Computed values

Q: What does PBE+D3(BJ) give for a nanosheet of cadmium dichloride (bilayer, parallel stacking, Cl over Cl)?
A: The IP is 7.97 eV.